rev-vdW-DF2 run on SiH2I adsorbed on Cu(111) finished: d_min(Si–Cu), adsorbate Si to surface Cu = 2.39 angstrom, d_min(I–Cu), adsorbate I to surface Cu = 2.79 angstrom, Si–H bond distance in the adsorbate = 1.50 angstrom, Si–I bond distance in the adsorbate = 2.92 angstrom